| Compound | Symmetry | System | Method | Remark | Result |
|---|---|---|---|---|---|
| OH-covered β-Ga2O3(010) (terminal hydroxyl density 5.8 nm⁻², bridging hydroxyl density 5.8 nm⁻²) | - | C atom (in C2H6GaO3; bonded to 3 H and O) of the adsorbed product of the step O-GaMe2* + O3 → O-GaMe(OOOMe)* (earlier: GaMe3 binds at O-H and loses Me as CH4), adsorbate coverage of 0.73 per nm² | HSE06 ΔSCF on r2SCAN+rVV10 geometries | not checked against measurements; the product may have lower forms | C 1s core-level shift (CLS) referenced to C with 3 H and one Ga as bonded neighbors in the free TMGa molecule 1.62 eV |
| SiCl4* → SiCl3* + Cl* over Ni-terminated δ-Ni2Si(100) (axes b < a < c) in the presence of 15.3 Si per nm² | - | 1.05 nm² surface supercell | optB88-vdW//rev-vdW-DF2 | the same calculation in rev-vdW-DF2 missed its lab check on clean surfaces' barriers | transition-state energy relative to the adsorbed reactant 0.70 eV; reverse activation energy relative to the separately adsorbed products 1.62 eV; ETS relative to the gas-phase reactant 0.10 eV |
| monoclinic hafnia | - | Lu-La pair (LuHf–LaHf), charge -1, spin 1/2, about C1 symmetry, nucleus: Hf with 7 O at 2.03 to 2.30 Å, 3.97 Å from the atom with the most spin | DD-PBE0 on HSE06 geometries | this charge is never the stable one; the isotropic part lacks core polarization | ¹⁷⁷Hf Fermi contact hyperfine interaction 6.60 MHz; ¹⁷⁷Hf dipolar HFC A_dip (A∥ = A_iso + 2A_dip) 3.18 MHz |
| CH2OH* → CH2* + OH* on Co/Si-terminated CoSi2(110) | - | - | harmonic transition-state theory on RPBE//rev-vdW-DF2 | - | decadic logarithm of the forward rate coefficient in s⁻¹ at 200 °C 9.0; decadic logarithm of the forward rate coefficient in s⁻¹ at 300 °C 9.7; decadic logarithm of the forward rate coefficient in s⁻¹ at 400 °C 10.3; log10 of the reverse rate constant in s⁻¹ at 300 °C, per site at unit coverages -3.6 |
| H_i in a-In-Si-O (In:Si = 5:1) | - | avg. over sites | HSE | a learned potential made the glass; not checked against measurements; only 6 of 18 sites gave a value; in r2SCAN it would probably ionise first at some sites; a larger cell would probably lower r2SCAN's barrier at some sites | minimum barrier for a single hop converting M–H to hydroxyl, q = -1 0.93 eV |
| hydroxylated α-Al2O3(0001) slab carrying 15.3 bridging OH groups per square nanometer of surface | - | Ta atom (in Br5Ta; bonded to 5 Br, and to O of the surface) of reacted TaBr5 (turned into Br5HOTa (with OH from the slab, with no bond to the surface)), adsorbate coverage of 0.73 per nm² | r2SCAN on r2SCAN+rVV10 geometries | other products may be lower | Ta Bader charge (ground state) 2.42 e |
| wurtzite indium(III) nitride | P63mc | Ti-for-In substitution (TiIn), q = +1 | HSE | from a small supercell, whose images affect the defect strongly | minimum titanium–nitrogen separation r_min 1.95 Å; Ti–N stretching force constant for the nearest N atom 9.2 eV/Å²; 2nd to 4th shortest Ti–N interatomic distance 1.97 Å; radial force constant kr between Ti and each of the 2nd to 4th closest neighbouring N atoms 8.4 eV/Å² |
| ruthenium aluminide | Pm-3m | Hf diffusion by exchange with a vacancy, Hf_Ru + V_Ru start, lowest-energy pair with Hf on the Al site, rich limits from the elemental phases or spontaneous vacancy formation, competing phases ignored | PBEsol on r2SCAN geometries | the same calculation in r2SCAN missed its lab check; an upper bound; diffusion in real samples may be far faster | Ru-rich activation energy for diffusion via equilibrium vacancies 4.00 eV; Al-rich activation energy for diffusion via equilibrium vacancies 2.75 eV |
| ordered Hf0.5Zr0.5O2 | Pc | S-for-O substitution (SO), polar orthorhombic phase, Hf and Zr in alternate (001) planes, charge +3, spin 1/2, on the O site with 2 Hf and 1 Zr at a mean 2.11 Å, about C1 symmetry, nucleus: Hf with 6 O at 1.97 to 2.31 Å and 1 S at 2.51 Å, 2.51 Å from the atom with the most spin | r2SCAN on HSE06 geometries | this charge is never the stable one; the isotropic part lacks core polarization | ¹⁷⁷Hf Fermi contact hyperfine interaction 91.0 MHz; ¹⁷⁷Hf dipolar HFC A_dip (A∥ = A_iso + 2A_dip) 13.6 MHz |
| surface reaction HCOOH(ads) → HCOO(ads) + H(ads) on Mo(110) precovered with 2.3 ethylcyclopentadienyl groups per nm² | - | 1.75 nm² surface supercell | RPBE//rev-vdW-DF2 | - | transition-state energy relative to the adsorbed reactant 0.43 eV; reverse activation energy relative to the separately adsorbed products 1.07 eV |
| interstitial H in amorphous In2O3 (in cells of 150 atoms) | - | Fermi energy at EC, chemical potential set by ½H2 | HISS | a learned potential made the glass; the activation energy is too high, to judge by measurements on In-Ga-Zn oxides | σ(E_f,min + Em,LR) over samples, q = +1 0.07 eV |
| Ni2Al3 | P-3m1 | freestanding (10-10) thin film (t = 2.84 nm), 25 atomic planes, both outermost planes Al, [1-210] transport at 300 K | r²SCAN | not checked against measurements | ballistic conductance per unit width 19.0 G₀/nm; ballistic electrical conductance divided by cross-section area 0.519 ×10¹⁵ S/m²; conductance per unit cross section relative to bulk in the ballistic limit 0.912; bulk-normalized conductivity (CRTA, same τ as bulk) 0.773 |
| tungsten | Im-3m | ordered substitutional alloy with Mg occupying 1/16 of the W sites, neutral W15Mg supercell, space group Pm-3m, uniaxial tension along [100], transverse stresses relaxed | r²SCAN | - | spacing of the W-W neighbours stretched most by the load at 0% strain in tension 3.199 Å; spacing of the W-W neighbours stretched most by the load at 1% strain in tension 3.234 Å; spacing of the W-W neighbours stretched most by the load at 2.5% strain in tension 3.288 Å; spacing of the W-W neighbours stretched most by the load at 5% strain in tension 3.377 Å; spacing of the W-W neighbours stretched most by the load at 7.5% strain in tension 3.468 Å; spacing of the W-W neighbours stretched most by the load at 10% strain in tension 3.558 Å |
| MgO | Fm-3m | Ga on Mg's site next to Sc on Mg's site, in its lowest form at each charge | HSE | the pair may not be bound; not checked against measurements | relaxation volume in charge state +2 with the Fermi level at the valence band maximum 5.4 Å3; charge-state +2 relaxation volume, Fermi level pinned to the conduction band edge 26.1 Å3; lowest (most negative or least positive) strain derivative of the formation energy among defect orientations, (001) biaxial tension, charge state +2, Fermi level at the valence band maximum -82 meV/%; max. slope of formation energy vs. (001) biaxial tensile strain across orientational variants of the defect, q = +2, EF = VBM -75 meV/%; strain derivative of the defect formation energy for uniaxial stress along [110] (tensile strain positive), charge state +2, EF at the VBM, minimum over defect orientations -41 meV/%; upper limit over orientations of the formation energy vs. tensile strain slope, uniaxial stress along [110], charge +2, Fermi energy at the valence band edge -36 meV/% |
| 4H-silicon carbide | - | P-Mg pair (PSi–MgSi), 4H polytype, charge +1, C1 symmetry, atom: the defect's P, with 4 C as neighbours | RPBE at r2SCAN's lattice | - | Einstein frequency along the stiffest axis (all other atoms fixed) 553 1/cm |
| a 4-atom Zn cluster on monolayer 1T-SnS2 | - | lowest form found, unreacted with the surface | rev-vdW-DF2 | the same calculation in r2SCAN+rVV10 missed its lab check; the flat form isn't level | per-atom energy with the bulk metal as zero 0.45 eV; per-atom atomization energy of the supported cluster, to free atoms and the bare surface 0.65 eV; energy to split into supported clusters of 2 and 2 atoms 0.13 eV |
| α-cristobalite SiO2(101) slab with 4.9 single Si–OH groups per square nanometer of surface | - | reaction Si-O-H* + SiCl4 → Si-O-SiCl3* + HCl (next cycle's ligand exchange; following O-H* + SiCl4 → O-SiCl3* + HCl and then O-SiCl3* + H2O → O-SiCl2(OH)* + HCl and then O-SiCl2(OH)* + H2O → O-SiCl(OH)2* + HCl and then O-SiCl(OH)2* + H2O → O-Si(OH)3* + HCl; the grafted Si is bonded to one O of the surface), 1.63 nm² surface cell | transition-state theory on r2SCAN+rVV10 | this method missed its lab check on barriers; a higher saddle may lie on the way | log10(kf/s⁻¹) at 300 °C starting from the adsorbed pre-reaction complex 5.1; log10(kf/s⁻¹) at 400 °C starting from the adsorbed pre-reaction complex 6.1 |
| ordered AlSb0.75As0.25 | P-43m | B-for-Sb substitution (BSb), ordered alloy, chemical potentials referenced to the elemental phases | rev-vdW-DF2 with HSE06 band edges | not checked against measurements | formation energy with the Fermi level at midgap 1.90 eV; q minimizing the formation energy E_f(q) at EF = Eg/2 above the VBM -2 e |
| amorphous indium gallium zinc oxide with an atomic ratio of In:Ga:Zn = 10:1:1 | - | In atom (bonded to 5 O at 2.07 to 2.22 Å), defect-free, melt-quenched sample 5 | LAK on r2SCAN geometries | such values missed their lab check, which had only other elements; a learned potential made the glass | QCC C_Q for In-115 169 MHz |
| amorphous In-Ga-Zn oxide (In:Ga:Zn = 4:2:3) | - | In atom (bonded to 5 O; 2.71 Å from the defect) at interstitial H (charge +1; as a hydroxyl; nearest metals In at 2.6 Å, In at 2.7 Å, In at 2.8 Å, In at 2.9 Å and Ga at 3.1 Å) | r²SCAN | not checked against measurements; a learned potential made the glass; without the cell's charged background, about 0.2 eV higher per unit of positive charge; with the core hole its sign may differ | initial-state In 1s core-level shift (CLS) from the mean In binding energy in the defect-free film 0.33 eV; defect-induced initial-state shift in the In 1s binding energy of the same atom 0.24 eV |
| zircon-type hafnium orthosilicate | - | Ni-for-Hf substitution (NiHf), M_tot = 2 μ_B at q = -2, M_tot = 1 μ_B at q = -3 | DD-r2SCAN | - | mass-weighted lattice relaxation ΔQ between the -2 and -3 charge states 2.90 amu^½ Å; maximum atomic displacement between charge states -2 and -3 0.31 Å |
| substitutional N on an O site near the amorphous HfO2/amorphous InGa3Zn2O8 interface | - | site with 2 Ga and 1 Hf neighbors in amorphous InGa3Zn2O8, 1.5 Å away from interface 1 | TASK | one site in one model; includes a wider rearrangement of the stack; not converged with the cell's size; its depth differs with its charge; the same calculation in HSE06 missed its lab check | (+5/+4) charge transition level above the VBM of amorphous InGa3Zn2O8 1.40 eV |
| the reaction Ni(CH3)Cl* → NiCl* + CH3* on Al-terminated NiAl(100) | - | - | harmonic transition-state theory on optB88-vdW//rev-vdW-DF2 | the same calculation in rev-vdW-DF2 missed its lab check on barriers; the saddle has no imaginary mode on a rigid slab | decadic logarithm of the forward rate coefficient in s⁻¹ at 200 °C 8.4; decadic logarithm of the forward rate coefficient in s⁻¹ at 300 °C 9.2; decadic logarithm of the forward rate coefficient in s⁻¹ at 400 °C 9.8; log10 of the reverse rate constant in s⁻¹ at 300 °C, per site at unit coverages 6.4 |
| amorphous ternary oxide containing gallium and zinc in a mole ratio of 1 to 5 | - | Zn atom (bonded to 5 O; 3.25 Å from the defect) at an O vacancy with one H 2.3 Å away (charge -1; as H on metal; the missing O was bonded to 1 Ga and 3 Zn; the metals nearest to the vacant site are Zn at 1.3 Å, Ga at 1.5 Å, Zn at 2.0 Å, Zn at 2.4 Å and Zn at 3.5 Å) | r²SCAN | not checked against measurements; a learned potential made the glass; metals trap two of the electrons, and in HSE06 such forms are almost never as stable as charge +1; without the cell's charged background, about 0.2 eV higher per unit of positive charge; with the core hole its sign may differ | initial-state Zn 1s core-level shift (CLS) from the mean Zn binding energy in the defect-free film -0.39 eV; defect-induced initial-state shift in the Zn 1s binding energy of the same atom 0.06 eV |